Computed values

DFT (LDA) gives cubic Laves phase MgCu2 an elastic constant C33 of 163 GPa, an elastic constant C44 of 54.6 GPa and an elastic constant C66 of 54.6 GPa. When it is measured, the C44 is 42.3 GPa.